Calculated properties

cubic Ag3Zn (Pm-3m)
functional: LDA (VWN)
DOS near E_F (about ±0.2 eV): 0.274 states/eV per atom
average Fermi velocity: 11.63 10⁵ m/s

MgIrAgIn (F-43m)
functional: AM05
DOS near E_F (about ±0.2 eV): 0.397 states/eV per atom
average Fermi velocity: 7.961 10⁵ m/s

tetragonal Ba2RuRhGe2 (P-4m2)
functional: HSE06
remark: doubtful: it relaxed to a cell whose proportions differ from the given one's by over 8%
DOS near E_F (about ±0.2 eV): 0.700 states/eV per atom

hexagonal La2GaSn2Ge (P-6m2)
functional: LDA (VWN)
DOS near E_F (about ±0.2 eV): 0.577 states/eV per atom

trigonal Hf2NbSe2Te4 (P3m1)
functional: rVV10
DOS near E_F (about ±0.2 eV): 0.427 states/eV per atom
Hill shear modulus: 22.26 GPa
VRH Young's modulus: 54.68 GPa
elastic stiffness constant C11: 91.91 GPa
elastic stiffness constant C12: 19.68 GPa
elastic stiffness constant C13: 13.09 GPa

tetragonal bismuth oxytelluride (I4/mmm), uniaxial strain ε = +1% along [001]
functional: AM05+SOC
DOS near E_F (about ±0.2 eV): 0.094 states/eV per atom

hexagonal TiAl2 (P6/mmm)
functional: r²SCAN
DOS near E_F (about ±0.2 eV): 0.867 states/eV per atom
average Fermi velocity: 2.922 10⁵ m/s

monoclinic Ti2NbC2 (C2/c)
functional: HISS
DOS near E_F (about ±0.2 eV): 0.343 states/eV per atom